First-principles data

Hf<sub>4</sub>Pd (I4/mmm, tetragonal) by MACE-MPA-0 (machine-learned potential) → formation energy -0.29 eV per atom
CoFe (P-6m2, hexagonal) by DFT-r2SCAN → lattice constant a 2.469 Å, lattice constant c 4.309 Å
Bi3Te4, I substituting for Te (6-fold site) in a sheet, 25% I by DFT-r2SCAN (remark: doubtful) → density of states within about 0.4 eV of the Fermi level 0.550 states/eV per atom
MgS<sub>2</sub>(11-20) (R-3m, rhombohedral), t<sub>film</sub> = 3.9 Å by DFT (LDA) (remark: doubtful: it includes the strain energy of another functional's geometry) → surface energy 0.70 J/m²
Ba<sub>2</sub>CaCr<sub>2</sub>O<sub>6</sub> (I4/mmm, tetragonal), neutral O-site vacancy (V<sub>O</sub>) (next to 1 Cr), 44-atom supercell, elemental reference states by DFT-r2SCAN → formation energy 5.10 eV
Co<sub>4</sub>Pd (R-3m, rhombohedral) by DFT-HSE06 (remark: doubtful: the cells may be in different spin or electronic states, so their differences needn't come from the stated change) → density of states within about 0.2 eV of the Fermi level 0.557 states/eV per atom, spin polarisation near the Fermi level -61.59 %, largest spin moment on one atom 2.132 μB
Cu3AuAg2In4Sn2 (Fmm2) by r2SCAN+SOC (remark: doubtful: it includes the strain energy of another functional's geometry) → formation energy -0.03 eV per atom
TiRh (Cmcm), (001) surface, 8.5 Å film by HISS → work function 4.54 eV
NaLi3Mn2Br4Cl4 (Pm) by r2SCANh → largest spin moment on one atom 4.565 μB
CrBr<sub>2</sub> (P4<sub>2</sub>/mnm, tetragonal) by vdW-DF-cx → theoretical band gap 0.43 eV
V<sub>4</sub>W<sub>3</sub>Mn(110) (P4/mmm, tetragonal), t<sub>film</sub> = 4.2 Å by DFT-PBEsol → work function 4.75 eV
SrCaNF(11-20) (R3m, rhombohedral), t<sub>film</sub> = 5.4 Å by DFT-HSE06 → surface energy 1.14 J/m²